Computed values

SrZnOSe in P63mc | HSE06 hybrid DFT | calculated bandgap energy: 3.19 eV
orthorhombic Mg3RhSn in #63 | r2SCAN meta-GGA | formation enthalpy: -0.40 eV per atom
TaGa2 in P63/mmc | r2SCAN meta-GGA | shear modulus μ: 36 GPa | Young's modulus: 100 GPa
tetragonal Tl9NdTe6 in #87 | HSE06 hybrid DFT (remark: 4f levels left out) | calculated bandgap energy: 0.74 eV